Relaxed structures from a DFT study of SF6 adsorbed on fluorinated anatase TiO2(101), with 5.2 terminal F and 5.2 bridging F per nm²

They can include metastable forms and reference structures, such as a clean host or a free molecule. Learned potentials proposed many of the starting structures, and made any amorphous part.

A slab (F30O84STi48), relaxed in r2SCAN+rVV10 with the first 42 atoms held:
163
Lattice="11.3252 0 0 0 10.2475 0 0 0 36" pbc="T T F"
F 3.767 3.546 5.002
F 7.538 3.544 5.002
F 11.314 3.545 5
F 1.879 8.669 5.002
F 5.65 8.667 5.001
F 9.429 8.669 5.001
F 3.764 1.224 6.089
F 7.542 1.224 6.09
F 11.317 1.224 6.089
F 1.877 6.347 6.089
F 5.652 6.347 6.089
F 9.429 6.348 6.089
Ti 3.766 3.128 6.697
Ti 7.542 3.128 6.697
Ti 11.317 3.127 6.695
Ti 1.878 8.25 6.697
Ti 5.652 8.25 6.696
Ti 9.428 8.251 6.696
O 1.878 3.411 6.979
O 5.653 3.412 6.982
O 9.428 3.411 6.98
O 3.765 8.535 6.982
O 7.541 8.535 6.98
O 11.316 8.536 6.98
O 3.765 4.921 7.495
O 7.541 4.921 7.494
O 11.316 4.92 7.494
O 1.878 10.044 7.495
O 5.653 10.044 7.493
O 9.428 10.045 7.494
Ti 3.766 0.142 7.724
Ti 7.541 0.141 7.724
Ti 11.317 0.142 7.724
Ti 1.879 5.265 7.725
Ti 5.654 5.265 7.725
Ti 9.43 5.266 7.725
O 3.767 1.957 8.402
O 7.542 1.957 8.403
O 11.316 1.958 8.403
O 1.879 7.081 8.402
O 5.655 7.081 8.403
O 9.43 7.081 8.403
O 1.878 4.925 9.568
O 5.654 4.925 9.568
O 9.429 4.925 9.567
O 3.767 10.048 9.568
O 7.541 10.048 9.567
O 11.316 10.049 9.567
Ti 3.767 1.675 10.265
Ti 7.542 1.676 10.264
Ti 11.317 1.676 10.264
Ti 1.879 6.8 10.265
Ti 5.654 6.8 10.265
Ti 9.429 6.8 10.265
O 1.879 2.019 10.468
O 5.654 2.019 10.469
O 9.429 2.018 10.469
O 3.767 7.143 10.467
O 7.542 7.143 10.468
O 11.317 7.143 10.468
O 3.767 3.508 11.025
O 7.542 3.509 11.024
O 11.317 3.509 11.024
O 1.879 8.632 11.025
O 5.654 8.632 11.026
O 9.43 8.632 11.025
Ti 1.879 3.854 11.222
Ti 5.654 3.854 11.222
Ti 9.429 3.854 11.221
Ti 3.767 8.979 11.222
Ti 7.542 8.979 11.221
Ti 11.317 8.979 11.221
O 3.767 0.588 11.907
O 7.542 0.588 11.907
O 11.318 0.588 11.907
O 1.881 5.713 11.907
O 5.654 5.712 11.907
O 9.43 5.712 11.906
O 1.879 3.555 13.095
O 5.656 3.555 13.095
O 9.43 3.554 13.094
O 3.767 8.677 13.096
O 7.542 8.678 13.095
O 11.318 8.678 13.095
Ti 3.767 0.284 13.775
Ti 7.542 0.285 13.775
Ti 11.318 0.285 13.775
Ti 1.88 5.409 13.775
Ti 5.654 5.409 13.775
Ti 9.43 5.41 13.774
O 1.88 0.632 13.978
O 5.655 0.632 13.978
O 9.43 0.634 13.977
O 3.768 5.758 13.978
O 7.542 5.757 13.977
O 11.318 5.757 13.977
O 3.768 2.121 14.532
O 7.542 2.12 14.539
O 11.318 2.121 14.539
O 1.88 7.245 14.54
O 5.655 7.245 14.54
O 9.43 7.244 14.538
Ti 1.881 2.457 14.749
Ti 5.654 2.457 14.748
Ti 9.43 2.459 14.746
Ti 7.542 7.582 14.748
Ti 11.318 7.582 14.748
Ti 3.768 7.583 14.751
O 1.883 4.345 15.431
O 5.652 4.345 15.431
O 9.431 4.346 15.427
O 3.768 9.47 15.433
O 7.544 9.469 15.43
O 11.317 9.469 15.43
O 1.89 2.187 16.608
O 5.646 2.187 16.608
O 9.431 2.192 16.608
O 3.768 7.313 16.613
O 7.543 7.312 16.609
O 11.318 7.312 16.609
Ti 1.879 4.031 17.262
Ti 5.656 4.031 17.261
Ti 9.43 4.033 17.259
Ti 3.767 9.155 17.265
Ti 7.543 9.155 17.261
Ti 11.317 9.155 17.261
O 3.768 4.351 17.531
O 7.544 4.37 17.503
O 11.316 4.37 17.503
O 1.881 9.489 17.514
O 5.655 9.489 17.513
O 9.431 9.484 17.515
O 3.768 0.754 18.048
O 7.545 0.753 18.023
O 11.316 0.753 18.025
O 1.883 5.875 18.031
O 5.653 5.875 18.031
O 9.43 5.878 18.037
Ti 1.878 1.032 18.33
Ti 5.657 1.032 18.329
Ti 9.43 1.034 18.325
Ti 3.768 6.153 18.333
Ti 7.543 6.157 18.326
Ti 11.318 6.156 18.327
F 1.832 2.935 18.904
F 5.704 2.935 18.903
F 9.43 2.938 18.905
F 3.768 8.059 18.911
F 7.54 8.059 18.909
F 11.321 8.059 18.909
F 1.86 0.604 20.023
F 5.677 0.604 20.022
F 9.43 0.613 20.018
F -0.001 5.728 20.019
F 3.767 5.739 20.028
F 7.535 5.728 20.019
F 3.775 2.745 20.845
F 3.778 1.025 22.261
F 2.206 2.59 22.416
S 3.779 2.588 22.419
F 5.352 2.589 22.408
F 3.779 4.152 22.568
F 3.782 2.434 23.983

A slab (F30O84STi48), relaxed in r2SCAN+rVV10 with the first 42 atoms held:
163
Lattice="11.3252 0 0 0 10.2475 0 0 0 36" pbc="T T F"
F 3.767 3.546 5.002
F 7.538 3.544 5.002
F 11.314 3.545 5
F 1.879 8.669 5.002
F 5.65 8.667 5.001
F 9.429 8.669 5.001
F 3.764 1.224 6.089
F 7.542 1.224 6.09
F 11.317 1.224 6.089
F 1.877 6.347 6.089
F 5.652 6.347 6.089
F 9.429 6.348 6.089
Ti 3.766 3.128 6.697
Ti 7.542 3.128 6.697
Ti 11.317 3.127 6.695
Ti 1.878 8.25 6.697
Ti 5.652 8.25 6.696
Ti 9.428 8.251 6.696
O 1.878 3.411 6.979
O 5.653 3.412 6.982
O 9.428 3.411 6.98
O 3.765 8.535 6.982
O 7.541 8.535 6.98
O 11.316 8.536 6.98
O 3.765 4.921 7.495
O 7.541 4.921 7.494
O 11.316 4.92 7.494
O 1.878 10.044 7.495
O 5.653 10.044 7.493
O 9.428 10.045 7.494
Ti 3.766 0.142 7.724
Ti 7.541 0.141 7.724
Ti 11.317 0.142 7.724
Ti 1.879 5.265 7.725
Ti 5.654 5.265 7.725
Ti 9.43 5.266 7.725
O 3.767 1.957 8.402
O 7.542 1.957 8.403
O 11.316 1.958 8.403
O 1.879 7.081 8.402
O 5.655 7.081 8.403
O 9.43 7.081 8.403
O 1.878 4.925 9.567
O 5.654 4.925 9.568
O 9.429 4.925 9.568
O 3.767 10.049 9.567
O 7.54 10.048 9.567
O 11.316 10.049 9.567
Ti 3.767 1.676 10.265
Ti 7.542 1.675 10.264
Ti 11.316 1.676 10.264
Ti 1.879 6.8 10.265
Ti 5.654 6.799 10.265
Ti 9.429 6.799 10.265
O 1.879 2.019 10.468
O 5.654 2.018 10.469
O 9.429 2.018 10.469
O 3.766 7.143 10.468
O 7.542 7.142 10.468
O 11.317 7.142 10.468
O 3.766 3.509 11.024
O 7.542 3.508 11.025
O 11.316 3.508 11.024
O 1.879 8.632 11.025
O 5.654 8.632 11.025
O 9.429 8.632 11.025
Ti 1.879 3.854 11.221
Ti 5.654 3.854 11.222
Ti 9.429 3.854 11.222
Ti 3.767 8.979 11.221
Ti 7.541 8.978 11.222
Ti 11.316 8.979 11.221
O 3.767 0.588 11.907
O 7.542 0.587 11.907
O 11.316 0.588 11.907
O 1.879 5.712 11.906
O 5.654 5.712 11.907
O 9.428 5.712 11.907
O 1.879 3.554 13.094
O 5.654 3.555 13.095
O 9.43 3.555 13.095
O 3.767 8.678 13.095
O 7.542 8.677 13.096
O 11.316 8.678 13.095
Ti 3.767 0.285 13.775
Ti 7.542 0.284 13.775
Ti 11.317 0.285 13.774
Ti 1.879 5.409 13.774
Ti 5.655 5.409 13.774
Ti 9.429 5.409 13.775
O 1.879 0.633 13.977
O 5.654 0.632 13.977
O 9.429 0.631 13.978
O 3.767 5.756 13.978
O 7.542 5.758 13.978
O 11.316 5.756 13.977
O 3.767 2.12 14.539
O 7.542 2.121 14.533
O 11.316 2.12 14.539
O 1.879 7.244 14.537
O 5.654 7.245 14.539
O 9.429 7.245 14.539
Ti 1.879 2.458 14.747
Ti 5.655 2.457 14.749
Ti 9.428 2.457 14.748
Ti 3.767 7.582 14.748
Ti 11.316 7.581 14.748
Ti 7.541 7.582 14.75
O 1.878 4.346 15.428
O 5.657 4.344 15.431
O 9.426 4.345 15.432
O 3.767 9.469 15.431
O 7.54 9.469 15.432
O 11.319 9.468 15.43
O 1.88 2.191 16.609
O 5.663 2.186 16.609
O 9.422 2.187 16.608
O 3.766 7.313 16.61
O 7.542 7.313 16.612
O 11.317 7.312 16.609
Ti 1.879 4.033 17.26
Ti 5.653 4.031 17.261
Ti 9.43 4.03 17.262
Ti 3.767 9.155 17.261
Ti 7.542 9.155 17.264
Ti 11.318 9.155 17.261
O 3.765 4.369 17.504
O 7.542 4.352 17.531
O 11.318 4.368 17.506
O 1.88 9.485 17.514
O 5.655 9.489 17.515
O 9.429 9.489 17.509
O 3.766 0.752 18.029
O 7.543 0.754 18.044
O 11.319 0.753 18.024
O 1.879 5.878 18.036
O 5.656 5.876 18.029
O 9.427 5.875 18.031
Ti 1.88 1.034 18.325
Ti 5.654 1.032 18.331
Ti 9.432 1.032 18.327
Ti 3.766 6.157 18.326
Ti 7.541 6.154 18.33
Ti 11.316 6.157 18.327
F 1.879 2.938 18.906
F 5.609 2.935 18.904
F 9.47 2.932 18.906
F 3.769 8.059 18.909
F 7.544 8.061 18.909
F 11.314 8.06 18.908
F 1.877 0.613 20.019
F 5.646 0.607 20.024
F 9.449 0.595 20.017
F 3.774 5.729 20.018
F 7.54 5.745 20.026
F 11.31 5.731 20.02
F 7.494 2.793 20.88
F 9.322 2.677 22.146
F 7.749 1.113 22.32
S 7.775 2.68 22.433
F 7.798 4.247 22.537
F 6.226 2.685 22.706
F 8.054 2.568 23.976

A slab (F30O84STi48), relaxed in r2SCAN+rVV10 with the first 42 atoms held:
163
Lattice="11.3252 0 0 0 10.2475 0 0 0 36" pbc="T T F"
F 3.767 3.546 5.002
F 7.538 3.544 5.002
F 11.314 3.545 5
F 1.879 8.669 5.002
F 5.65 8.667 5.001
F 9.429 8.669 5.001
F 3.764 1.224 6.089
F 7.542 1.224 6.09
F 11.317 1.224 6.089
F 1.877 6.347 6.089
F 5.652 6.347 6.089
F 9.429 6.348 6.089
Ti 3.766 3.128 6.697
Ti 7.542 3.128 6.697
Ti 11.317 3.127 6.695
Ti 1.878 8.25 6.697
Ti 5.652 8.25 6.696
Ti 9.428 8.251 6.696
O 1.878 3.411 6.979
O 5.653 3.412 6.982
O 9.428 3.411 6.98
O 3.765 8.535 6.982
O 7.541 8.535 6.98
O 11.316 8.536 6.98
O 3.765 4.921 7.495
O 7.541 4.921 7.494
O 11.316 4.92 7.494
O 1.878 10.044 7.495
O 5.653 10.044 7.493
O 9.428 10.045 7.494
Ti 3.766 0.142 7.724
Ti 7.541 0.141 7.724
Ti 11.317 0.142 7.724
Ti 1.879 5.265 7.725
Ti 5.654 5.265 7.725
Ti 9.43 5.266 7.725
O 3.767 1.957 8.402
O 7.542 1.957 8.403
O 11.316 1.958 8.403
O 1.879 7.081 8.402
O 5.655 7.081 8.403
O 9.43 7.081 8.403
O 1.878 4.925 9.568
O 5.654 4.925 9.568
O 9.429 4.925 9.567
O 3.767 10.049 9.567
O 7.54 10.048 9.567
O 11.316 10.049 9.567
Ti 3.767 1.676 10.265
Ti 7.541 1.676 10.264
Ti 11.317 1.676 10.264
Ti 1.879 6.8 10.265
Ti 5.654 6.8 10.265
Ti 9.429 6.8 10.265
O 1.879 2.019 10.468
O 5.654 2.019 10.469
O 9.429 2.018 10.469
O 3.766 7.143 10.467
O 7.542 7.143 10.469
O 11.317 7.143 10.468
O 3.766 3.509 11.025
O 7.541 3.509 11.024
O 11.316 3.509 11.024
O 1.879 8.633 11.024
O 5.654 8.632 11.025
O 9.429 8.633 11.025
Ti 1.879 3.854 11.222
Ti 5.654 3.854 11.222
Ti 9.429 3.854 11.221
Ti 3.766 8.979 11.221
Ti 7.541 8.979 11.221
Ti 11.316 8.979 11.221
O 3.766 0.588 11.906
O 7.542 0.588 11.907
O 11.317 0.589 11.907
O 1.88 5.713 11.907
O 5.653 5.712 11.907
O 9.429 5.712 11.906
O 1.878 3.555 13.095
O 5.655 3.555 13.095
O 9.429 3.554 13.094
O 3.767 8.678 13.095
O 7.542 8.678 13.095
O 11.317 8.678 13.095
Ti 3.767 0.285 13.774
Ti 7.542 0.286 13.774
Ti 11.317 0.286 13.774
Ti 1.88 5.409 13.774
Ti 5.654 5.409 13.775
Ti 9.43 5.41 13.774
O 1.879 0.632 13.977
O 5.654 0.632 13.977
O 9.429 0.634 13.976
O 3.767 5.758 13.977
O 7.541 5.757 13.977
O 11.317 5.757 13.977
O 3.767 2.121 14.532
O 7.541 2.121 14.539
O 11.317 2.121 14.539
O 1.879 7.245 14.539
O 5.654 7.245 14.539
O 9.429 7.245 14.536
Ti 1.88 2.457 14.749
Ti 5.653 2.457 14.749
Ti 9.429 2.459 14.747
Ti 3.766 7.583 14.749
Ti 7.541 7.582 14.748
Ti 11.317 7.582 14.748
O 1.883 4.345 15.43
O 5.651 4.345 15.431
O 9.429 4.346 15.428
O 3.766 9.47 15.431
O 7.543 9.469 15.43
O 11.316 9.469 15.43
O 1.888 2.187 16.608
O 5.646 2.187 16.608
O 9.43 2.191 16.608
O 3.767 7.314 16.611
O 7.543 7.312 16.609
O 11.316 7.313 16.609
Ti 1.879 4.031 17.261
Ti 5.655 4.03 17.261
Ti 9.43 4.034 17.259
Ti 3.767 9.157 17.263
Ti 7.543 9.156 17.26
Ti 11.316 9.156 17.261
O 3.767 4.352 17.53
O 7.543 4.37 17.504
O 11.315 4.37 17.504
O 1.88 9.489 17.512
O 5.654 9.489 17.511
O 9.43 9.486 17.514
O 3.767 0.755 18.044
O 7.544 0.753 18.025
O 11.316 0.753 18.026
O 1.881 5.876 18.027
O 5.652 5.876 18.027
O 9.429 5.878 18.038
Ti 1.877 1.032 18.331
Ti 5.656 1.032 18.33
Ti 9.429 1.034 18.325
Ti 3.767 6.156 18.326
Ti 7.541 6.157 18.326
Ti 11.317 6.157 18.326
F 1.834 2.935 18.904
F 5.7 2.934 18.904
F 9.429 2.939 18.906
F 3.767 8.063 18.907
F 7.539 8.06 18.908
F 11.32 8.06 18.908
F 1.866 0.602 20.022
F 5.67 0.598 20.02
F 9.429 0.614 20.019
F 0.003 5.729 20.019
F 3.766 5.75 20.023
F 7.531 5.729 20.019
F 3.756 2.742 20.863
F 4.952 4.113 22.145
F 2.729 4.151 22.245
S 3.832 3.043 22.414
F 4.932 1.932 22.572
F 2.712 1.969 22.671
F 3.906 3.345 23.954

A slab (F30O84STi48), relaxed in r2SCAN+rVV10 with the first 42 atoms held:
163
Lattice="11.3252 0 0 0 10.2475 0 0 0 36" pbc="T T F"
F 3.767 3.546 5.002
F 7.538 3.544 5.002
F 11.314 3.545 5
F 1.879 8.669 5.002
F 5.65 8.667 5.001
F 9.429 8.669 5.001
F 3.764 1.224 6.089
F 7.542 1.224 6.09
F 11.317 1.224 6.089
F 1.877 6.347 6.089
F 5.652 6.347 6.089
F 9.429 6.348 6.089
Ti 3.766 3.128 6.697
Ti 7.542 3.128 6.697
Ti 11.317 3.127 6.695
Ti 1.878 8.25 6.697
Ti 5.652 8.25 6.696
Ti 9.428 8.251 6.696
O 1.878 3.411 6.979
O 5.653 3.412 6.982
O 9.428 3.411 6.98
O 3.765 8.535 6.982
O 7.541 8.535 6.98
O 11.316 8.536 6.98
O 3.765 4.921 7.495
O 7.541 4.921 7.494
O 11.316 4.92 7.494
O 1.878 10.044 7.495
O 5.653 10.044 7.493
O 9.428 10.045 7.494
Ti 3.766 0.142 7.724
Ti 7.541 0.141 7.724
Ti 11.317 0.142 7.724
Ti 1.879 5.265 7.725
Ti 5.654 5.265 7.725
Ti 9.43 5.266 7.725
O 3.767 1.957 8.402
O 7.542 1.957 8.403
O 11.316 1.958 8.403
O 1.879 7.081 8.402
O 5.655 7.081 8.403
O 9.43 7.081 8.403
O 1.878 4.925 9.568
O 5.653 4.925 9.568
O 9.429 4.925 9.568
O 3.766 10.049 9.568
O 7.54 10.049 9.568
O 11.316 10.049 9.567
Ti 3.766 1.676 10.265
Ti 7.541 1.676 10.264
Ti 11.316 1.676 10.265
Ti 1.878 6.8 10.265
Ti 5.654 6.8 10.265
Ti 9.429 6.8 10.265
O 1.879 2.019 10.468
O 5.654 2.019 10.468
O 9.428 2.019 10.469
O 3.766 7.144 10.468
O 7.541 7.143 10.469
O 11.316 7.143 10.468
O 3.766 3.509 11.024
O 7.541 3.509 11.025
O 11.316 3.509 11.025
O 1.878 8.633 11.025
O 5.653 8.633 11.026
O 9.429 8.633 11.025
Ti 1.878 3.854 11.222
Ti 5.654 3.855 11.221
Ti 9.428 3.855 11.222
Ti 3.766 8.979 11.222
Ti 7.541 8.979 11.222
Ti 11.316 8.979 11.221
O 3.766 0.589 11.907
O 7.541 0.589 11.908
O 11.316 0.589 11.907
O 1.878 5.713 11.907
O 5.653 5.712 11.907
O 9.429 5.713 11.907
O 1.879 3.555 13.095
O 5.653 3.555 13.095
O 9.429 3.556 13.095
O 3.765 8.68 13.095
O 7.542 8.679 13.095
O 11.316 8.679 13.095
Ti 3.766 0.287 13.775
Ti 7.542 0.286 13.775
Ti 11.316 0.287 13.775
Ti 1.878 5.41 13.775
Ti 5.654 5.411 13.774
Ti 9.428 5.411 13.775
O 1.879 0.634 13.977
O 5.654 0.635 13.977
O 9.428 0.634 13.978
O 3.765 5.758 13.978
O 7.541 5.758 13.976
O 11.316 5.759 13.977
O 3.766 2.122 14.539
O 7.541 2.122 14.539
O 11.316 2.122 14.537
O 1.878 7.245 14.54
O 5.653 7.246 14.535
O 9.428 7.246 14.54
Ti 1.878 2.459 14.75
Ti 5.653 2.46 14.747
Ti 9.428 2.46 14.749
Ti 3.765 7.583 14.749
Ti 11.315 7.584 14.749
Ti 7.54 7.583 14.751
O 1.874 4.346 15.43
O 5.655 4.348 15.429
O 9.428 4.347 15.431
O 3.767 9.471 15.432
O 7.538 9.47 15.431
O 11.316 9.471 15.43
O 1.878 2.189 16.61
O 5.654 2.192 16.609
O 9.431 2.191 16.61
O 3.771 7.314 16.608
O 7.538 7.312 16.61
O 11.315 7.315 16.61
Ti 1.877 4.033 17.261
Ti 5.654 4.037 17.261
Ti 9.428 4.034 17.262
Ti 3.766 9.154 17.263
Ti 7.542 9.156 17.263
Ti 11.317 9.158 17.262
O 3.765 4.367 17.505
O 7.54 4.367 17.514
O 11.314 4.364 17.515
O 1.878 9.492 17.51
O 5.652 9.482 17.524
O 9.429 9.49 17.51
O 3.767 0.753 18.032
O 7.541 0.755 18.022
O 11.316 0.754 18.038
O 1.876 5.878 18.027
O 5.653 5.88 18.037
O 9.429 5.878 18.034
Ti 1.877 1.034 18.33
Ti 5.652 1.038 18.32
Ti 9.426 1.034 18.327
Ti 3.762 6.155 18.327
Ti 7.54 6.159 18.332
Ti 11.314 6.159 18.328
F 1.88 2.937 18.909
F 5.648 2.944 18.905
F 9.425 2.937 18.909
F 3.738 8.054 18.908
F 7.559 8.061 18.908
F 11.317 8.062 18.909
F 1.887 0.607 20.023
F 5.669 0.636 20.018
F 9.418 0.609 20.02
F 3.756 5.706 20.013
F 7.541 5.733 20.025
F 11.32 5.736 20.022
F 5.651 7.934 21.048
F 4 9.27 21.724
F 4.059 7.154 22.4
S 5.061 8.363 22.452
F 6.066 9.57 22.5
F 6.123 7.451 23.169
F 4.476 8.792 23.847
